Simulation summary

We ran DFT-PBEsol on a substitutional Bi impurity at the Se site (BiSe) (site 2 of 3) in Cd3ZnSSe3 (P3m1, trigonal) (on 1 of 12 sublattice sites) (remark: doubtful: the moment doesn't fit the electron count, so bands are partly filled on this k-mesh) and found that its net spin magnetisation per cell is 0.667 μ_B and its largest on-site spin moment is 0.185 μ_B.

When GaAl4AsSb4 (R3m, rhombohedral) is calculated with PBEsol+D3(BJ) (remark: doubtful: it includes the strain energy of another functional's geometry), the formation energy per atom is -0.07 eV/atom.

We ran DFT-HSE06 on the (110) surface of Co5GeSi4 (P4/m) (13.6 Å film) and found that its work function Φ is 4.65 eV.

We ran r²SCAN+rVV10+SOC on a substitutional Ga impurity at the Cd site (GaCd) (site 2 of 2) in Pb4Cd3SeTe6 (P-1, triclinic) (on 1 of 6 sublattice sites) (remark: doubtful: it includes the strain energy of another functional's geometry) and found that its substitutional energy is 0.68 eV.